r2SCAN+rVV10 gives Si<sub>9</sub>C<sub>9</sub>F (No. 156) a formation energy of -0.49 eV per atom. hybrid DFT (HSE06) predicts that zinc silicon nitride (ZnSiN<sub>2</sub>) (No. 156) has a formation energy of -0.41 eV per atom.